DFT results

formula; space group; system; theory; remark; result
Mo(PhEt)2 adsorbed on Mo(110) precovered with 4.6 O per nm²; -; 1.75 nm² cell, PhEt: ethylbenzene; RPBE//rev-vdW-DF2; the same calculation in rev-vdW-DF2 missed its lab check on clean surfaces; "adsorption energy (negative if bound) 0.66 eV; change in adsorption energy from the clean surface (positive if weaker) 0.45 eV"
diamond cubic Si; Fd-3m; Hᵢ–Oᵢ, M_tot = 0 μ_B at q = +1, M_tot = 1 μ_B at q = 0; DD-r²SCAN; one charge is never the lowest (negative U); "mass-weighted displacement ΔQ between the charge states (+1/0) 0.96 amu^½ Å; largest displacement of an atom between the charge states (+1/0) 0.10 Å"
isolated neutral S–Mo diatomic system; -; lowest state found, E(AB) − E(A) − E(B); scalar-relativistic CCSD(T); not checked against measurements; "interaction energy (0.2 Å apart) 12043.5 eV; interaction energy (0.3 Å apart) 4840.3 eV; interaction energy (0.35 Å apart) 3373.6 eV; interaction energy (0.4 Å apart) 2403.6 eV; interaction energy (0.45 Å apart) 1710.6 eV; interaction energy (0.5 Å apart) 1247.6 eV"
hydroxylated α-cristobalite SiO₂(101) (single silanols, 4.9 OH/nm²); -; "surface O atom (bonded to H and Si, and to Ga of the adsorbate; donating an H bond to O; level with the adsorbate-free surface's top heavy atom) beside intact adsorbed GaEt3, adsorption density 0.61 nm⁻²"; PBEsol ΔSCF on r²SCAN+rVV10 geometries; its lab check passed, but had no case like this; "core-level O 1s binding energy (from the vacuum level of the adsorbate-free surface, calibrated to one measured line) 538.65 eV; core-level O 1s binding-energy shift (relative to the substrate's own line) 0.71 eV"
fluorinated bixbyite In₂O₃(111) (3.4 bridging F/nm²) after adsorption of 4.5 HF/nm²; -; 1.78 nm^2 surface supercell; r²SCAN+rVV10; a rebuilt layer, which a real surface needn't reach; "mean Bader charge (added F bonded to 1 In) -0.76 e; mean F-In bond length (added F bonded to 1 In) 2.025 Å"
reaction CH2CH* → CH2* + CH* on Si/Ti-terminated C54-TiSi2(131) (axes a < b < c); -; -; harmonic transition-state theory on r²SCAN+rVV10//rev-vdW-DF2; the same calculation in rev-vdW-DF2 missed its lab check on barriers; "log10 of the forward rate constant in s⁻¹ (200 °C) -0.5; log10 of the forward rate constant in s⁻¹ (300 °C) 1.9; log10 of the forward rate constant in s⁻¹ (400 °C) 3.6; log10 of the backward rate constant in s⁻¹ (300 °C, per site at unit coverages) -0.8"
SiH₂(CH₃)₂(a) → SiH₂CH₃(a) + CH₃(a) on the cobalt (0001) surface; -; -; RPBE//rev-vdW-DF2; not checked against measurements; reaction energy (each species adsorbed separately) -0.71 eV
the reaction SiC* → C* + Si* on Ir(211); -; -; r²SCAN+rVV10//rev-vdW-DF2; not checked against measurements; reaction energy (each species adsorbed separately) -0.96 eV
Si₄O₅N₂ in the amorphous state; -; one triplet O2 molecule, lowest-energy solute site in one amorphous cell, centred 2.67 Å from the nearest atom of the solute-free host, minimum solute–host separation r(O–O) = 2.77 Å; r²SCAN on r²SCAN+rVV10 geometries; "not checked against measurements; a learned potential made the glass; the search can miss sites where the gas takes an electron or reacts"; solution energy (from the free gas, negative if bound) 0.02 eV
AlNi; Pm-3m; free-standing 1.07 nm thick (111) film, 13-atomic-layer slab, Al termination on both surfaces, ordered O overlayer adsorbed on the upper one at a coverage of 7.1 atoms/nm²; RPBE on rescaled r²SCAN geometries; not checked against measurements; adsorption energy per O atom (against ½ O2, negative if bound, without zero-point energy) -2.53 eV
a Si vacancy near the interface of SiO2 on the polar faces of 4H-SiC; -; 6.4 Å into the 4H-SiC from interface 2, the C face, (000-1), of 4H-SiC against SiO2, at a site bonded to 4 C; HSE; "one site in one model; a metastable level; the defect moves or rebonds away from this site; a broken-symmetry spin state; this method missed its lab check"; "transition level above valence band of amorphous SiO2 (0/-1) 4.54 eV; transition level below conduction band of amorphous SiO2 (0/-1) 2.93 eV"
hydroxylated monoclinic HfO₂(001) surface (7.6 bridging OH/nm²); -; "C atom (in C3H9Si; bonded to 3 H and Si; one of 3 alike) of the adsorbed product of the step O-H* + SiMe3(NMe2) → O-SiMe3* + HNMe2, adsorption density 0.95 nm⁻²"; r²SCAN ΔSCF on r²SCAN+rVV10 geometries; "its lab check passed, but had no case like this; the product may have lower forms"; core-level C 1s binding energy (from the vacuum level of the adsorbate-free surface, calibrated to one measured line) 288.98 eV